Simulation summary

r2SCAN+rVV10 gives the band of the bend of CH bonded to two C (mixed with the C-C stretch of CH bonded to two C; the 5th highest in wavenumber of 9 such; one mode per cell) at the reacting site after the step OH* + aniline → NHPh* + H2O on hydroxylated (-111) face of monoclinic-phase HfO2 with singly coordinated OH at 2.3 nm⁻² and bridging OH at 2.3 nm⁻² (cell covering 1.3 square nanometres) (remark: such values missed their lab check in r2SCAN+rVV10; the product may have lower forms) a harmonic wavenumber of 1094 cm-1. DFT (r2SCAN) predicts that a vacancy–boron defect pair (VGa–BGa) in GaAs (charge -3, Cs symmetry, local vibrational mode: the highest of 3) has a harmonic wavenumber of 526 cm-1, a harmonic wavenumber (64-site cell, one k-point) of 540 cm-1 and a harmonic wavenumber (¹⁰B in place of ¹¹B at the defect's B) of 550 cm-1. DFT (r2SCAN) gives a lithium–boron defect pair (Li_i–B_Si) in Si (charge 0, C3v symmetry, local vibrational mode: the 2nd highest of 2, 2-fold degenerate) a harmonic wavenumber of 564 cm-1, a harmonic wavenumber (64-site cell, one k-point) of 564 cm-1 and a harmonic wavenumber (¹⁰B in place of ¹¹B at the defect's B) of 584 cm-1. r2SCAN+rVV10 gives the band of the torsion of OH bonded to Si (2 modes per cell) at the reacting site after the step O-SiH2I* + H2O → O-SiH2(OH)* + HI (earlier: SiH2I2 binds at O-H and loses I as HI) on α-cristobalite SiO2(101) with 4.9 single silanols per nm² (1.6 nm² cell) (remark: such values missed their lab check in r2SCAN+rVV10; the product may have lower forms; less sure, as it couples to atoms that were held) a harmonic wavenumber (intensity-weighted mean) of 615 cm-1 and a harmonic wavenumber with D in place of H of 455 cm-1. PBEsol at r2SCAN's lattice gives Al on Si's site next to C on Si's site in β-Si3N4 in P63/m (charge 0, C1 symmetry, local vibrational mode: the 3rd highest of 3, mostly of atoms other than the defect's C, in a phonon gap) (remark: its lab check passed, but had no case like this; may lie within the host's longitudinal optical band) a harmonic wavenumber of 757 cm-1. r2SCAN+rVV10 gives the band of the torsion of OH bonded to Ta (mixed with the Ta-O stretch of OH bonded to Ta; one mode per cell) on a-Ta2O5 surface at a coverage of 4.7 OH/nm² (cell covering 1.3 square nanometres) (remark: such values missed their lab check in r2SCAN+rVV10; one small patch, and a learned potential made the glass) a harmonic wavenumber of 675 cm-1 and a harmonic wavenumber with D in place of H of 491 cm-1. PBEsol at r2SCAN's lattice predicts that the silicon self-interstitial (Si_i) in 4H-SiC (4H polytype, charge 0, Cs symmetry, local vibrational mode: the highest of 4 found about its light atoms, mainly a stretch of C-Si) (remark: further local modes may be missing) has a harmonic wavenumber of 1008 cm-1. r2SCAN+rVV10 gives the band of the umbrella of CH3 bonded to Si (2 modes per cell) at the reacting site after the step O-H* + SiMe2(NMe2)2 → O-SiMe2(NMe2)* + HNMe2 on α-Al2O3(0001) (hydroxylated, bridging OH: 15.3 nm⁻²) (cell covering 1.4 square nanometres) (remark: such values missed their lab check in r2SCAN+rVV10; the product may have lower forms) a harmonic wavenumber (intensity-weighted mean) of 1247 cm-1 and a harmonic wavenumber with D in place of H of 995 cm-1. DFT-PBEsol gives the band of the twist of CH2 bonded to C and N (mixed with the rock of CH3 bonded to C; the lower in wavenumber of 2 such; 2 modes per cell) at the reacting site after the step O-H* + Hf(NEtMe)4 → O-Hf(NEtMe)3* + HNEtMe on (2×1)-reconstructed Ge(100) surface with each dimer capped by one OH and one H and all OH on the same side of the row (cell covering 1.3 square nanometres) (remark: the product may have lower forms) a harmonic wavenumber (intensity-weighted mean) of 1230 cm-1. r2SCAN+rVV10 predicts that the band of the bend of OH bonded to Ga (the 2nd highest in wavenumber of 4 such; 2 modes per cell) on hydroxylated (010)-oriented β-Ga2O3 surface with 5.8 × 10¹⁴ terminal and 5.8 × 10¹⁴ bridging OH per cm² (cell covering 1.4 square nanometres) (remark: such values missed their lab check in r2SCAN+rVV10; noisy force constants) has a harmonic wavenumber (intensity-weighted mean) of 946 cm-1 and a harmonic wavenumber with D in place of H of 718 cm-1. HSE06 at r2SCAN's lattice predicts that a vacancy–oxygen defect pair (VF–OF) in fluorite CaF2 (charge 0, C2v symmetry, local vibrational mode: the 2nd highest of 3) (remark: may lie within the host's longitudinal optical band) has a harmonic wavenumber of 457 cm-1. DFT (r2SCAN) predicts that a nitrogen–fluorine defect pair (NO–FO) in ZnO (charge 0, Cs symmetry, local vibrational mode: the 4th highest of 4, mostly of atoms other than the defect's N and F, in a phonon gap) (remark: its lab check passed, but had no case like this) has a harmonic wavenumber of 279 cm-1.